At the DFT-r2SCAN level, the Mg-Ag-Ga compound Mg3Ag2Ga4 in C2/m shows a Bader volume averaged over Mg sites of 6.8 Å3, a Bader volume averaged over Ag sites of 27.0 Å3 and a Bader volume averaged over Ga sites of 22.9 Å3.
At the r2SCAN+rVV10 level, Ba6PdAs2N in P21/c shows a Bader volume averaged over Ba sites of 31.5 Å3, a Bader volume averaged over Pd sites of 40.5 Å3, a Bader volume averaged over As sites of 47.0 Å3 and a Bader volume averaged over N sites of 20.7 Å3.
At the DFT-r2SCAN level, the Co-Ru compound Co3Ru in P63/mmc shows a Bader volume averaged over Co sites of 10.6 Å3 and a Bader volume averaged over Ru sites of 14.8 Å3.
According to r2SCAN+rVV10, C6H8MnN10O2 in Aea2 has a Bader volume averaged over Mn sites of 10.3 Å3, a Bader volume averaged over C sites of 6.6 Å3, a Bader volume averaged over O sites of 16.6 Å3, a Bader volume averaged over N sites of 13.0 Å3 and a Bader volume averaged over H sites of 4.9 Å3.
At the r2SCAN+U level, CsGdMnO3 in Cmcm shows a Bader volume averaged over Cs sites of 35.8 Å3, a Bader volume averaged over Gd sites of 15.1 Å3, a Bader volume averaged over Mn sites of 12.4 Å3 and a Bader volume averaged over O sites of 17.7 Å3.
According to DFT-r2SCAN, the V-Rh-Ir compound V2RhIr in Amm2 has a Bader volume averaged over V sites of 9.2 Å3, a Bader volume averaged over Rh sites of 16.8 Å3 and a Bader volume averaged over Ir sites of 19.0 Å3.
At the r2SCAN+rVV10 level, C12H14CoLiN10O2 in C2/c shows a Bader volume averaged over Li sites of 3.1 Å3, a Bader volume averaged over Co sites of 7.7 Å3, a Bader volume averaged over C sites of 10.7 Å3, a Bader volume averaged over O sites of 19.6 Å3, a Bader volume averaged over N sites of 19.4 Å3 and a Bader volume averaged over H sites of 3.7 Å3.
According to DFT-r2SCAN, the terbium ruthenium germanide TbRu2Ge2 in I4/mmm has a Bader volume averaged over Tb sites of 17.0 Å3, a Bader volume averaged over Ru sites of 18.9 Å3 and a Bader volume averaged over Ge sites of 16.7 Å3.
According to DFT-r2SCAN, the Ta-V-Rh compound Ta4V3Rh in P4/mmm has a Bader volume averaged over Ta sites of 17.2 Å3, a Bader volume averaged over V sites of 12.2 Å3 and a Bader volume averaged over Rh sites of 19.8 Å3.
According to DFT-r2SCAN, LaNiIn4 in Pmma has a Bader volume averaged over La sites of 25.0 Å3, a Bader volume averaged over Ni sites of 16.4 Å3 and a Bader volume averaged over In sites of 24.4 Å3.
At the DFT-r2SCAN level, BaMg2Pd2Ga2 in R-3m shows a Bader volume averaged over Ba sites of 30.2 Å3, a Bader volume averaged over Mg sites of 6.2 Å3, a Bader volume averaged over Pd sites of 28.8 Å3 and a Bader volume averaged over Ga sites of 25.7 Å3.
According to r2SCAN+rVV10, the manganese iridium selenide MnIrSe4 in P2/m has a Bader volume averaged over Mn sites of 10.5 Å3, a Bader volume averaged over Ir sites of 17.1 Å3 and a Bader volume averaged over Se sites of 23.4 Å3.
At the DFT-r2SCAN level, Ba2GeO4 in P21/c shows a Bader volume averaged over Ba sites of 23.8 Å3, a Bader volume averaged over Ge sites of 7.8 Å3 and a Bader volume averaged over O sites of 16.0 Å3.
At the DFT-r2SCAN level, Zr4AgZn3 in P4/mmm shows a Bader volume averaged over Zr sites of 16.9 Å3, a Bader volume averaged over Ag sites of 22.9 Å3 and a Bader volume averaged over Zn sites of 20.1 Å3.
According to DFT-r2SCAN, the La-Cu-Ga compound LaCu3Ga2 in P63/mmc has a Bader volume averaged over La sites of 23.7 Å3, a Bader volume averaged over Cu sites of 14.9 Å3 and a Bader volume averaged over Ga sites of 18.1 Å3.
According to DFT-r2SCAN, the La-Mg-Sn compound La3Mg2Sn4 in C2/m has a Bader volume averaged over La sites of 26.1 Å3, a Bader volume averaged over Mg sites of 7.7 Å3 and a Bader volume averaged over Sn sites of 41.6 Å3.